DFT results

(10-15)[1-210] symmetric tilt grain boundary of hcp Ti by PBEsol + Landauer transport (remark: the same calculation in r2SCAN missed its lab check; its magnetic state is unsure) -> area-specific resistance 1.93 fΩ m², electron reflection coefficient R (mean) 57.6 %, conductance per area from the Landauer formula 0.2993 ×10¹⁵ S/m²